We ran r²SCAN+U+rVV10 on cobalt tetrafluoroborate (Co(BF<sub>4</sub>)<sub>2</sub>) (C2/c, No. 15) and found that its average on-site force constant of Co is 193 N/m, its average on-site force constant of B is 590 N/m and its average on-site force constant of F is 236 N/m.
When inverse spinel copper(II) ferrite (Imma, No. 74) is calculated with r²SCAN+U, the average on-site force constant of Cu is 206 N/m, the average on-site force constant of Fe is 262 N/m and the average on-site force constant of O is 196 N/m.
When Ba1 F1 Te2 Y1 (P4/mmm) is calculated with r²SCAN+rVV10, the average on-site force constant of Ba is 33 N/m, the average on-site force constant of Y is 161 N/m, the average on-site force constant of Te is 74 N/m and the average on-site force constant of F is 83 N/m.
We ran r2SCAN meta-GGA on calcium ferrite-type CaAl<sub>2</sub>O<sub>4</sub> and found that its average on-site force constant of Ca is 206 N/m, its average on-site force constant of Al is 304 N/m and its average on-site force constant of O is 250 N/m.
When Cs<sub>3</sub>Nb<sub>2</sub>Cl<sub>9</sub> (P6<sub>3</sub>/mmc, No. 194) is calculated with r²SCAN+rVV10, the average on-site force constant of Cs is 28 N/m, the average on-site force constant of Nb is 281 N/m and the average on-site force constant of Cl is 76 N/m.
When Bi2O2(SeO4) (Ccce) is calculated with r2SCAN meta-GGA, the average on-site force constant of Bi is 149 N/m, the average on-site force constant of Se is 859 N/m and the average on-site force constant of O is 199 N/m.
We ran r2SCAN meta-GGA on Ag<sub>4</sub>TeO<sub>5</sub> (I4/m, No. 87) and found that its average on-site force constant of Ag is 66 N/m, its average on-site force constant of Te is 590 N/m and its average on-site force constant of O is 174 N/m.
We ran r2SCAN meta-GGA on BaSrTiO<sub>4</sub> (I4mm, No. 107) and found that its average on-site force constant of Ba is 137 N/m, its average on-site force constant of Sr is 99 N/m, its average on-site force constant of Ti is 303 N/m and its average on-site force constant of O is 147 N/m.